First-principles data

Tl2W9Si16 (P1), far pair | LAK (remark: doubtful: it includes the strain energy of another functional's geometry) | defect–defect interaction energy (negative if attractive) -0.462 eV
(110) Zn3PdRh2 surface (P4/mmm), 8.4 Å film | LDA | E_vac − EF 4.73 eV